gaseous SiHCl2Br⁺, doublet, cation of: bromodichlorosilane by ωB97X-D3(BJ) -> Br–Si–H interatomic angle 110 degrees, angle subtended at Si by two Cl atoms 115 degrees, narrowest Cl–Si–H angle 114 degrees, largest chlorine–silicon–hydrogen bond angle 118 degrees